Calculated properties

According to rev-vdW-DF2, the transition state for diffusion of F into the Al-terminated γ-TiAl(110) surface (indices of the four-atom cell, the most weakly bound atom of an adsorbed layer of 4.4 F atoms/nm² (3 per cell), with the others left on the surface, between its most stable site on the surface and that up to 2.15 Å deep) (remark: the saddle leads to a state with another adatom moved) has a lower frequency of the two F modes orthogonal to the reaction coordinate in a rigid host of 236 cm⁻¹ and a F vib. freq. (fixed host, higher of 2 modes ⊥ to path) of 518 cm⁻¹.

According to rev-vdW-DF2, the TS for inward diffusion of F into Si-terminated tetragonal WSi2(112) (weakest-bound atom of a 4.8 atoms/nm² F adlayer (4 per supercell), between its preferred adsorption site and its preferred subsurface site in the top 2.15 Å, others still adsorbed) (remark: the saddle leads to a state with another adatom moved) has a lower frequency of the two F modes orthogonal to the reaction coordinate in a rigid host of 268 cm⁻¹ and a F vib. freq. (fixed host, higher of 2 modes ⊥ to path) of 391 cm⁻¹.

According to r2SCAN meta-GGA, an excess fluorine atom in a-Ti47N33O20 (most stable site in one supercell, with Ti atoms at 2.07, 2.15 and 2.17 Å) (remark: a most stable site has a host atom moved to another place, and a lower one may have been missed; a learned potential made the glass) has a fluorine vibrational wavenumber in the fixed host (lowest of three modes) of 244 cm⁻¹, a rigid-host ν_vib(F) for the middle of the three modes of 293 cm⁻¹ and a highest of the three F vibrational frequencies with host atoms fixed of 382 cm⁻¹.